Computed values

We ran DFT-HSE06 on N_O near the a-HfO<sub>2</sub>/a-InGaZn<sub>4</sub>O<sub>7</sub> interface (0.8 Å from interface 2 in a-InGaZn<sub>4</sub>O<sub>7</sub>, coordinated by 1 Hf, 1 In and 2 Zn) (remark: one site in one model; the glass itself may hold the carrier; includes a wider rearrangement of the stack; not converged with the cell's size; this method missed its lab check) and found that its ε(+4/-1) − E<sub>VBM</sub>, a-InGaZn<sub>4</sub>O<sub>7</sub> is 2.16 eV, its energy from the +4/-1 transition level up to the amorphous InGaZn<sub>4</sub>O<sub>7</sub> CBM is 0.31 eV, its ε(+4/-1) − E<sub>VBM</sub>, a-HfO<sub>2</sub> is 2.18 eV and its energy from the +4/-1 transition level up to the amorphous HfO<sub>2</sub> CBM is 3.37 eV.
We ran DFT-HSE06 on Ga_i point defect near the interface of a-Al<sub>2</sub>O<sub>3</sub> on a-InGaZn<sub>4</sub>O<sub>7</sub> (4.7 Å into the amorphous Al2O3 from interface 1, bonded to 5 O at charge +3, bonded to 1 Al + 2 O at charge +1) (remark: one site in one model; one charge is only metastable; not converged with the cell's size; this method missed its lab check) and found that its ε(+3/+2) − E<sub>VBM</sub>, a-InGaZn<sub>4</sub>O<sub>7</sub> is 3.58 eV, its energy from the +3/+2 transition level up to the amorphous InGaZn<sub>4</sub>O<sub>7</sub> CBM is -1.10 eV, its ε(+3/+2) − E<sub>VBM</sub>, a-Al<sub>2</sub>O<sub>3</sub> is 3.69 eV, its energy from the +3/+2 transition level up to the amorphous Al<sub>2</sub>O<sub>3</sub> CBM is 1.74 eV, its ε(+3/+1) − E<sub>VBM</sub>, a-InGaZn<sub>4</sub>O<sub>7</sub> is 2.86 eV and its energy from the +3/+1 transition level up to the amorphous InGaZn<sub>4</sub>O<sub>7</sub> CBM is -0.39 eV.